DD-r²SCAN predicts that a H interstitial paired with an O self-interstitial in monoclinic hafnium oxide (P21/c) (net magnetization 1 μB (q = 0), 0 μB (q = -1)) (remark: one charge is never the lowest (negative U); such barriers missed their lab check, and real ones can be far lower) has an E_b,n (classical, CC diagram, q = 0 before capture) of 0.96 eV and a Marcus barrier for electron capture in charge state 0 of 1.21 eV.